Computed values

When PtSBr2 (space group P2_1/m) (ε_biax = -2% in the (100) plane) is calculated with HSE06, the calculated Eg^dir is 2.256 eV. When Ra2YAsO6 (space group Fm-3m) is calculated with PET-MAD-S 1.6 (machine-learned potential), the incompressibility is 125 GPa. We ran r2SCAN on MgTiF6 (space group C2/m) and found that its V/N is 13.6 Å3/atom. When NbPtGa (space group F-43m) (uniaxially strained by -1% along [001]) is calculated with r2SCAN, the V/N is 18.2 Å3/atom.